Calculated properties

bare amorphous HfO2, reaction O-[C3H9Si]* + Hf(NMe2)4 → O-Hf(NMe2)3* + [C3H9Si]NMe2 (Hf(NMe2)4 = tetrakis(dimethylamido)hafnium) at a full inhibitor layer of (dimethylamino)trimethylsilane (bound by SiMe3(NMe2) → SiC3H9* + C2H6N*; 0.8 per nm²), 1.19 nm² cell, gas at 10 Pa by transition-state theory on r2SCAN+rVV10 (remark: not checked against measurements; one patch of a glass that a learned potential made; with estimated vibrations) -> activation energy of the reaction from the adsorbed state, from the local Arrhenius slope at 250 °C 1.40 eV, lg(A/s⁻¹) for the forward reaction of the adsorbed reactant, T = 250 °C 13.1, log k (base 10, k in s⁻¹) for the surface reaction from the adsorbed state at 250 °C -0.4, base-10 logarithm of the reverse rate coefficient in s⁻¹ at 250 °C -1.0, log10 of the reactive sticking probability at 250 °C -7.1